When rhombohedral BaRbCl₃ (R3c) is calculated with r2SCAN+rVV10, the effective mass of holes in the a–b plane is 22 m0 and the mh* along c is 16 m0. When monoclinic V₂ULi₂S₆ (C2/m) is calculated with DFT-r2SCAN, the effective mass of holes in the b direction is 1.4 m0, the effective mass of holes at 14° to the a-axis is 6.8 m0 and the m* of holes at 14° from the normal to (001) is 13 m0. We ran DFT-r2SCAN on monoclinic ScBaNaSi₂O₇ (P2₁/m) and found that its effective mass of holes in the b direction is 1.8 m0, its effective mass of holes in a direction inclined at 9° to [101] is 3.5 m0 and its effective mass of holes in a direction inclined at 6° to [101̄] is 5.1 m0. When rhombohedral Cs₂SrC₂O₆ (R3̄m) is calculated with DFT-r2SCAN, the effective mass of holes in the a–b plane is 3.1 m0. When monoclinic Tb₂NdNa₃Se₆ (C2/m) is calculated with r2SCAN+rVV10, the mh* along a is 0.77 m0, the effective mass of holes in the b direction is 0.78 m0 and the effective hole mass along the ab-plane normal is 1.5 m0. When tetragonal CsYB₄H₁₆ (I4₁/a) is calculated with DFT-r2SCAN, the effective mass of holes in the a–b plane is 9.7 m0 and the mh* along c is 13 m0. We ran r2SCAN+U on monoclinic VGaF₄ (C2/c) and found that its effective mass of holes at 5° to the c-axis is 4.0 m0, its effective mass of holes in the b direction is 4.4 m0 and its m* of holes at 5° from the normal to (100) is 24 m0. When triclinic TaSbO₄ (P1̄) is calculated with DFT-r2SCAN, the effective mass of holes in a direction inclined at 8° to [101] is 0.93 m0, the hole effective mass mh* at 7° from the b* axis is 3.2 m0 and the effective mass of holes in a direction inclined at 22° to [101̄] is 5.6 m0. We ran r2SCAN+U on β-CrPO₄ and found that its effective mass of holes in the b direction is 4.1 m0, its mh* along a is 7.2 m0 and its mh* along c is 24 m0. We ran r2SCAN+rVV10 on orthorhombic SnPbIBr₃ (Cmcm) and found that its effective mass of holes in the b direction is 1.8 m0, its mh* along a is 1.9 m0 and its mh* along c is 2.4 m0. When trigonal GaFeCu₂O₄ (P3̄m1) is calculated with r2SCAN+U, the effective mass of holes in the a–b plane is 3.5 m0 and the mh* along c is 9.9 m0. We ran r2SCAN+rVV10 on orthorhombic CuGdBaSeS₂ (Cmcm) and found that its mh* along a is 0.51 m0, its mh* along c is 1.3 m0 and its effective mass of holes in the b direction is 2.9 m0. When Cs2LiCuH4 (Fddd) is calculated with DFT-r2SCAN, the mh* along a is 0.86 m0, the effective mass of holes in the b direction is 2.3 m0 and the mh* along c is 6.2 m0. When monoclinic CoNi₃Ca₄Si₈O₂₄ (P2) is calculated with r2SCAN+U, the mh* along a is 28 m0 and the effective hole mass along the ab-plane normal is 36 m0. We ran r2SCAN+rVV10 on rhombohedral GaLaTe₂ (R3̄m) and found that its effective mass of holes in the a–b plane is 0.20 m0 and its mh* along c is 0.32 m0. When Cs5NbS4Br2 (Amm2) is calculated with r2SCAN+rVV10, the mh* along a is 1.5 m0 and the mh* along c is 44 m0.